protactinium tetrachloride, film, in (001) orientation,, t ≈ 8 Å, outermost Cl atoms replaced with I by HISS → electron affinity 3.94 eV
ZrSn2Se6 in P-31m, sheet, 1 layer by DFT (LDA) → electron affinity 6.06 eV
CdHgS2, (100) film, about 10 Å thick ({110} on the underlying cubic axes) by DFT (r2SCAN) → electron affinity 4.65 eV
Ge2 Pt3 Si1 Ti3(100) surface in No. 44, 8.3 Å thin film by hybrid DFT (HSE06) → electron affinity 4.08 eV
O8 Pb2 Ti3(110) surface in No. 12, 5.3 Å thin film by LDA+U → electron affinity 2.81 eV
B1 In1 N2(110) surface in No. 122, 7.9 Å thin film by DFT-PBEsol → electron affinity 4.29 eV
Al1 Cd1 Sb1 Se1(112̄0) surface in No. 160, 6.5 Å thin film by HSE12s → electron affinity 4.14 eV
Cs1 F3 Na2(010) surface in No. 71, 4.6 Å thin film by HSE12s → electron affinity 0.86 eV